formula & space group & system & functional & remark & surface formation energy [J/m²] \\
\hline
LiY2AsO6 & P21/c & (011) surface & DFT (r2SCAN) & - & 1.33 \\
Lu$_{4}$Ge$_{3}$ & #220 & (332) surface plane & DFT (r2SCAN) & - & 1.52 \\
YRu$_{2}$ & #194 & (0001) surface plane & DFT (r2SCAN) & - & 1.93 \\
Na$_{2}$LuBiTe$_{4}$ & #13 & (100) surface plane & r2SCAN+rVV10 & - & 0.45 \\
Sc$_{2}$ZrWRu$_{4}$ & #166 & (01-15) surface plane & DFT (LDA) & - & 2.66 \\
Cr$_{5}$B$_{4}$ & #131 & (111) surface plane & DFT (r2SCAN) & - & 2.72 \\
TiPt$_{2}$Zn & #123 & (111) surface plane & DFT (r2SCAN) & - & 1.26 \\
Zr5Pt2In4 & Pnma & (410) surface & DFT (r2SCAN) & - & 1.64 \\
antiperovskite Ni$_{3}$InN & - & (211) surface plane, ISPIN = 1 & DFT (r2SCAN) & - & 1.51 \\
La2MgHfO6 & P21/c & (10-1) surface & DFT (r2SCAN) & - & 1.35 \\
Ti$_{5}$Ru$_{8}$Sn$_{3}$ & #221 & (100) surface plane & r2SCAN+rVV10 & may be polar & 2.92 \\
MnNb$_{11}$As$_{2}$Te$_{14}$ & #6 & (001) surface plane & DFT (r2SCAN) & - & 0.34 \\
Co4Ni5Al & Cmmm & (151) surface & DFT (r2SCAN) & - & 2.21 \\
Rb$_{3}$YF$_{6}$ & #206 & (211) surface plane & r2SCAN+rVV10 & may be polar & 0.50 \\
KLa$_{2}$AsSe$_{2}$ & #164 & (0001) surface plane & r2SCAN+rVV10 & - & 0.56 \\
Zn$_{12}$As$_{7}$Te$_{2}$ & #12 & (001) surface plane & DFT (r2SCAN) & - & 0.23 \\
Ni$_{5}$Ta$_{11}$O$_{32}$ & #65 & (110) surface plane & DFT (r2SCAN) & - & 1.35 \\
CaZnO$_{2}$ & #62 & (212) surface plane & DFT (r2SCAN) & - & 1.19 \\
ZnZr$_{2}$Ti$_{2}$N$_{3}$ & #194 & (0001) surface plane & DFT (r2SCAN) & - & 1.67 \\
K$_{2}$TaNbTe$_{4}$ & #187 & (10-11) surface plane & r2SCAN+rVV10 & may be polar & 0.50 \\
Sc$_{6}$In$_{5}$S$_{11}$ & #164 & (0001) surface plane & r2SCAN+rVV10 & - & 0.21 \\
BaCa$_{2}$H$_{5}$F & #189 & (0001) surface plane & DFT (r2SCAN) & - & 0.52 \\
C15 HfW$_{2}$ & #227 & (311) surface plane & DFT (PBEsol) & - & 3.27 \\
ThRu$_{2}$Ga$_{2}$ & #70 & (133) surface plane & DFT (r2SCAN) & - & 1.47 \\